Simulation summary

As2BaCrCu [I-4m2], 120° spin-spiral state | GGA-PBEsol | magnetic moment: 0.00 μB/atom
Al2GaGePtSc3Sn [Ima2] | PET-OMat-S (machine-learned potential) | volume: 19.0 Å³/atom
GeIr4Si3Zr4 [Pm], -3% axial strain in the [100] direction | MACE-MPA-0 (machine-learned potential) | volume: 16.3 Å³/atom
AgZn5 [Cmmm], +1.2% biaxial strain in the (001) plane | PET-OMat-S (machine-learned potential) | volume: 15.4 Å³/atom
Cl4Cu2Mg [Aem2] | PBEsol0 (remark: doubtful: it includes the strain energy of another functional's geometry) | energy relative to the I-42m order: 21.94 meV/atom
LaY2O4 [Cmcm], +0.75% biaxial strain in the (001) plane | MACE-MPA-0 (machine-learned potential) | energy relative to the unstrained cell: 1.121 meV/atom | mean in-plane stress, positive in tension: 1.583 GPa
Ga3Mn2V [P4/mmm] | r²SCAN | formation energy: -0.24 eV/atom
GeRu3 [Pm-3m] | GGA-PBEsol | volume: 13.6 Å³/atom
Ru2Y3Zn4 [C2/m] | GGA-PBEsol | volume: 18.6 Å³/atom
ScBiS [P4/nmm] | optPBE-vdW | formation energy: -0.99 eV/atom
CuAl2-type BMo2 | GGA-PBEsol | density of states within about 0.2 eV of the Fermi level: 0.700 states/eV per atom
CaPdBN [P4/nmm], +3% biaxial strain in the (110) plane | r²SCAN | lattice constant a: 3.803 Å | lattice constant c: 7.837 Å | density: 5.025 g/cm³ | mean distance to the nearest neighbour: 1.884 Å | shortest distance from B to its first shell of neighbours: 1.371 Å | longest distance from B to its first shell of neighbours: 1.371 Å [lab value: unstrained CaPdBN (tetragonal, P4/nmm): a = 3.774, c = 7.609 Å]